Computed values

Q: What does BEEF-vdW, on RPBE's structures give for the orthorhombic Y3CBi(110) surface (Cmmm)?
A: The adsorption energy ΔE_O calculated with the BEEF-vdW functional is -3.39 eV.